NaUO2Br2 in Amm2 | r²SCAN+U shifted to the HSE06 gap | refractive index at long wavelengths: 1.82 | electronic permittivity: 3.30 | refractive index at 589 nm: 1.86 | birefringence at long wavelengths: 0.015 | birefringence at 589 nm: 0.011 | Abbe number: 29
Rb2ZrMo3O12 in C2/c | r²SCAN shifted to the HSE06 gap | refractive index at long wavelengths: 1.85 | electronic permittivity: 3.43 | refractive index at 589 nm: 1.90 | birefringence at long wavelengths: 0.062 | birefringence at 589 nm: 0.066 | Abbe number: 28